Simulation summary

compound	space group	case	method	remark	result
cubic potassium tin iodide	-	at a pressure of 2 GPa	PET-MAD-S 1.6 (machine-learned potential)	without LO-TO splitting	ω_max(Γ) 110 cm-1
CuBiNF	P3m1	-	rev-vdW-DF2	-	length of lattice vector a 3.398 Å; c lattice constant 6.814 Å; crystallographic density D_x 7.447 g/cm^3; average nearest-neighbor distance ⟨d_NN⟩ 2.044 Å